First-principles data

Au₄PbSiP₂Sb₂ in Amm2, no. 38 by DFT-r2SCAN (remark: doubtful: it includes the strain energy of another functional's geometry) => enthalpy of mixing ΔH_mix from the Amm2 end members Au₂PbPSb and Au₂SiPSb 41.97 meV per atom